Calculations on Y3Ag (P4/mmm) with r²SCAN yield an atomic volume of 28.8 Å^3/atom.
Calculations on ordered Si₀.₁Ge₀.₉ (R3m) with r²SCAN yield a formation energy of 0.00 eV per atom.
With r2SCAN+D3(BJ), we obtain for MgSnAsSb (R3m) an atomic volume of 30.3 Å^3/atom.
With GGA-PBEsol, we obtain for Rb₂TaCl₆ (Fm3̄m) an average DOS within approximately ±0.2 eV of the Fermi level of 0.996 states/eV per atom, an arithmetic mean of the Voigt and Reuss shear moduli of 7.46 GPa, a Young's modulus (Voigt–Reuss–Hill average) of 18.92 GPa, a C11 of 20.88 GPa, a C12 of 9.95 GPa and a C44 of 9.20 GPa.
With GGA-PBEsol, we obtain for RuGe2 (Pnnm) (remark: without LO-TO splitting) an ω_max(Γ) of 279 cm⁻¹.
With r2SCAN+rVV10, we obtain for Cs2PbBr3I (I4mm) (remark: doubtful: it includes the strain energy of another functional's geometry) a formation energy of -1.75 eV per atom.
Calculations on LaAu₂ZnGa₂ (P3̄m1) with SevenNet-0 (machine-learned potential) (remark: without LO-TO splitting) yield an ω_max(Γ) of 169 cm⁻¹.
Calculations on TiNi₂ (Fd3̄m) (+1.6% uniaxial strain along [001]) with PET-OMAD-S (machine-learned potential) yield a lowest optical phonon frequency at Γ (imaginary shown as negative) of 28.59 cm⁻¹.
With GGA-PBEsol, we obtain for Zr₃NbPd₂ (P4/mmm) a (ρλ)_ab of 7.895 10⁻¹⁶ Ω m², an out-of-plane (c-axis) ρλ product of 12.04 10⁻¹⁶ Ω m², a Poisson's ratio νH in the Hill approximation of 0.397, a polycrystalline P-wave velocity of 4.617 km s⁻¹, a transverse sound velocity vt of the polycrystalline aggregate of 1.907 km s⁻¹ and an elastic Debye temperature θD of 243.0 K.
Calculations on AgCuF₆ (R3̄) (+2.4% biaxial strain in the (11-20) plane) with AM05 (remark: doubtful: a missing or small moment may come from starting with too little spin, or none) yield a net magnetization of 0.00 μ_B/atom.
With r²SCAN, we obtain for Ca₅MgSSe₅ (Cm) a theoretical Eg of 2.66 eV.
Calculations on FrRb₂Ag₃As₂ (R3̄m) (on the lattice of FrRb2Ag3P2) with DD-r2SCANH yield a theoretical Eg^dir of 2.190 eV.